| Crystal | Symmetry | experiment | Theory | Result |
|---|---|---|---|---|
| Fr3K2CuSb2 | R-3m | - | r²SCAN+rVV10 | ρ_calc 5.40 g/cm3; signed distance to the hull of all other phases (positive above) 0 meV per atom |
| C15 TaCr2 | - | TaCr2 (C14, P63/mmc): density = 11.2 g/cm³ | GGA-PBEsol | ρ_calc 11.74 g/cm3; signed distance to the hull of all other phases (positive above) -59 meV per atom; electronic DOS g(E_F) 0.97 per eV per atom |